Crystal & Symmetry & System & Method & Remark & Result \\
\hline
gas-phase reaction Cd(OtBu)2 → Cd(OtBu) + OtBu & - & - & a collision-limit estimate on ωB97M(2)//PBE0-D3(BJ) & not checked against measurements & log10 of the upper limit to the high-pressure-limit rate constant (s⁻¹) at 200 °C -13.2; log10 of the upper limit to the high-pressure-limit rate constant (s⁻¹) at 300 °C -7.4; log10 of the upper limit to the high-pressure-limit rate constant (s⁻¹) at 400 °C -3.3 \\
bare Pt(111) & - & surface Pt atom (bonded to 9 Pt, and to Mo of the adsorbate; 0.1 Å above the adsorbate-free surface's top heavy atom; one of 2 alike) beside the adsorbed product of the step MoO2Cl2 → MoOCl2* + O*, coverage 0.94 per nm² & RPBE ΔSCF on r²SCAN+rVV10 geometries & its lab check passed, but had no case like this; the program warned about the relaxation's electronic state; the product may have lower forms & Pt 4f7/2 binding energy (referenced to the Fermi level, calibrated to one measured line) 71.27 eV; ΔEB(Pt 4f7/2) relative to the substrate line 0.21 eV \\
adsorbate-free rutile-type TiO₂(110) & - & etch step CH2F2(g) → CH2F (on 1 O and 1 Ti) + F (on 1 Ti) (CH2F2 breaking its C-F bond), 1.15 nm^2 surface supercell & r²SCAN+rVV10 & sensitive to the slab's thickness & zero-point correction to the activation barrier from the adsorbed state -0.06 eV; zero-point correction to the apparent activation barrier, measured from the separated reactants -0.01 eV; ZPVE correction to the adsorption energy before reaction 0.05 eV; ZPE(product) − ZPE(separated reactants) 0.03 eV \\
free pair of neutral zirconium atoms & - & spin-polarized (unrestricted), lowest state found & scalar-relativistic Hartree-Fock & the basis may hold a barely bound electron too tightly; unlike r2SCAN's & twice the total spin projection (2S_z) at 0.35 Å 2 \\
gas-phase oxidative addition Ru(C2H5)Cp(CO) + SiH2Cl2 → RuH(SiHCl2)(C2H5)Cp(CO) & - & - & PBE0-D3(BJ)//ωB97X-D3(BJ) & the same calculation in ωB97M-V missed its lab check on transition metals' reaction enthalpies; the bond is only partly broken in the product & 298 K reaction enthalpy -123.8 kJ/mol \\
(La, F) co-doped anatase TiO₂ (2 La_Ti + 2 F_O in 8 f.u.) & - & most stable configuration found, cell and ions fully relaxed, P-1 symmetry & r²SCAN+rVV10 & not checked against measurements; the anatase cell is partly reconstructed & average distance from Ti to its bonded neighbors 1.906 Å; CN_eff(Ti) 5.3; average distance from La to its bonded neighbors 2.442 Å; CN_eff(La) 6.8 \\
amorphous InGaZnO4 of low density (4.75 g/cm³) & - & Zn atom (bonded to 4 O; 2.61 Å from the defect) at interstitial H (charge +1; as a hydroxyl; nearest metals Zn at 2.5 Å, In at 2.6 Å, Ga at 2.6 Å, Zn at 2.6 Å and Zn at 2.8 Å) & LAK on r²SCAN geometries & such values missed their lab check; a learned potential made the glass; includes a lasting rearrangement of the glass & ⁶⁷Zn quadrupolar coupling constant C_Q 24.0 MHz \\
Mo(110), with half a layer of O in threefold hollows (2×1) & - & C atom (in C5MoO5; bonded to O and Mo, and to Mo of the surface) of reacted Mo(CO)6 (split into C5MoO5 (on Mo and O) and CO (on Mo)), coverage 0.89 per nm² & PBEsol ΔSCF on r²SCAN+rVV10 geometries & its lab check passed, but had no case like this; other products may be lower & C 1s binding energy (referenced to the Fermi level, calibrated to one measured line) 285.75 eV \\
bare α-Al2O3(0001) & - & ordered monolayer of the carboxylic acid C7H6O2 (R-COOH → RCOO* + H*, R = phenyl, H* on a surface anion) & r²SCAN+rVV10 on rev-vdW-DF2 geometries & this kind of calculation missed its lab check & grafting density σ with minimum energy per molecule (σ = 2.56, 3.41 or 5.11) 3.41 molecules/nm² \\
gaseous AuBr⁻ & - & doublet, anion of: gold monobromide & ωB97X-D3(BJ) & - & Au-Br internuclear distance 2.532 Å \\
gas-phase reaction SiHBr3 → SiHBr2 + Br & - & - & a collision-limit estimate on ωB97M(2)//PBE0-D3(BJ) & not checked against measurements & log10 of the upper limit to the high-pressure-limit rate constant (s⁻¹) at 200 °C -24.7; log10 of the upper limit to the high-pressure-limit rate constant (s⁻¹) at 300 °C -17.3; log10 of the upper limit to the high-pressure-limit rate constant (s⁻¹) at 400 °C -12.2 \\
cubic aluminum (Al) & #225 & diffusion of interstitial hydrogen & r2SCAN meta-GGA & this method missed its lab check on activation energies & activation barrier for 3D migration neglecting zero-point vibrational energy 0.22 eV; Em (3D diffusion, with ZPE) 0.19 eV \\
clean CoSi₂(111) surface with Si–Co–Si trilayer termination & - & N atom (in C8H21N2Si; bonded to H, C and Si, and to Si of the surface) of reacted SiH2(NHtBu)2 (split into C8H21N2Si (on Co and Si) and H (on Co and Si)), θ = 0.91 nm⁻² & r²SCAN ΔSCF on r²SCAN+rVV10 geometries & its lab check passed, but had no case like this; other products may be lower & N 1s binding energy (referenced to the Fermi level, calibrated to one measured line) 398.83 eV \\
beta-Si3N4 & P63/m & Mg on Si's site next to a vacancy of N, on the N site with 3 Si neighbours at a mean 1.73 Å, net spin 0 μB at charge -1 and 1 μB at charge -2 & HISS & such values missed their lab check & vertical optical emission energy, conduction band to defect, charge -1 before capture 0.65 eV; vertical absorption energy for exciting an electron from the defect at charge -2 to the conduction band 2.78 eV; Eem^vert (h⁺ capture, initial q = -2) 3.85 eV; E_abs for hole photoemission to the valence band from q = -1 (vertical) 5.98 eV \\
silicon (Si) & - & substitutional boron complexed with an interstitial iron atom (B_Si–Feᵢ), charge 0, spin 3/2, about C3v symmetry, nucleus: Si with 1 B at 2.07 Å and 3 Si at 2.39 Å, 4.33 Å from the atom with the most spin & PBEsol on HSE06 geometries & - & net spin within the atom's Voronoi cell 0.026 electrons \\
the reaction Al(CH3CH(CH2)CH3)I2* → AlI2* + CH3CH(CH2)CH3* on Al-terminated Al3Ti(110) & - & - & optB88-vdW//rev-vdW-DF2 & the same calculation in rev-vdW-DF2 missed its lab check; an adsorbate has partly split & ETS − EIS, with the adsorbed reactant as initial state 0.45 eV \\